First-principles data

| Crystal | Symmetry | System | Functional | Result |
|---|---|---|---|---|
| monoclinic Cs5F4I | C2/m, No. 12 | - | DFT-PBEsol | bulk modulus 13 GPa |
| orthorhombic SrZn2 | Imma, No. 74 | lattice fixed to that of SrAl2 | DFT (LDA) | density of states within about 0.4 eV of the Fermi energy 0.671 states/eV per atom |